Calculated properties

Crystal; Symmetry; Case; Functional; Remark; Result
iridarsenite (IrAs2); P21/c; (010) surface, 9.1 Å film; MACE-MPA-0+D3(BJ) (machine-learned potential); -; surface energy 1.78 J/m2
InSb3Se3Te3; Cm; -; PBE+D3(BJ); doubtful: the gap is so narrow that the bands may be crossed or inverted; theoretical band gap 0.04 eV
antifluorite Rh2P (111) surface; -; 19.0 Å film; PBE; -; density of states within about 0.2 eV of the Fermi level 0.341 states/eV per atom
IrCoCu2Al4; Cmm2, no. 35; neutral cobalt vacancy, 32-atom cell, from the pure elements; LDA; doubtful: it includes the strain energy of another functional's geometry; defect formation energy 2.26 eV
ReTe2 (110) surface; Pa-3, no. 205; 6.9 Å film; PBE; -; density of states within about 0.2 eV of the Fermi level 1.040 states/eV per atom
CoNiSi4 (101) surface; P4/mmm, no. 123; 6.2 Å film; LDA; -; work function 5.08 eV
HfSiO4 (110) surface; F-43m, no. 216; 11.7 Å film; PBE; -; ionization energy 5.50 eV
C54 TiSi2; Fddd; (001) surface, 10.6 Å film; PBE; -; density of states within about 0.2 eV of the Fermi level 0.582 states/eV per atom
InGaSeTe; R3m, no. 160; nanosheet, 2 layers; HSE06@PBE; -; theoretical smallest direct gap 1.726 eV
ZrRuNiSi2; I-4m2; neutral Ru vacancy, 25-atom cell, from the pure elements; PET-OMat-S (machine-learned potential); -; defect formation energy 1.20 eV
TaNbWSe4S2; Cm, no. 8; -; LDA; doubtful; density of states within about 0.2 eV of the Fermi level 0.252 states/eV per atom
Co2Pd; P-3m1, no. 164; zinc-for-cobalt substitution, 25% Zn; PBE; -; "density of states within about 0.4 eV of the Fermi level 1.034 states/eV per atom; spin polarisation near the Fermi level -60.87 %; net spin moment of the cell 5.467 μB; largest spin moment on one atom 1.821 μB"
Ga5AlSbAs5; P2, no. 3; -; r2SCAN; -; mean electron mass 0.06 m_e
B1 CsCl (001) surface; -; 13.8 Å film; PBE; -; surface energy 0.09 J/m2
L-SbOF; Pnma, no. 62; neutral fluorine vacancy, 24-atom cell; HSE06@PBE; -; "theoretical widest gap near the Fermi level 1.508 eV; theoretical gap between filled and empty levels 1.484 eV; net spin moment of the cell 1 μB; largest spin moment on one atom 0.275 μB"
Sn2GeSi; P3m1; neutral Ge vacancy (next to 3 Si and 1 Sn), 32-atom cell, from the pure elements; PBEsol; -; defect formation energy 1.55 eV